DFT results

crystal; space group; case; functional; result
RhCr3S6; R-3, #148; -; r²SCAN; "density of states within about 0.4 eV of the Fermi energy 0.162 states/eV per atom; spin polarisation near the Fermi level 33.25 %; highest spin magnetic moment among all atomic sites 2.821 μB"
HfTi2Al2; -; (100) film, about 7 Å thick (on the ordered crystal's own axes), with Ga for the outermost Al; PBEsol; E_vac − EF 3.99 eV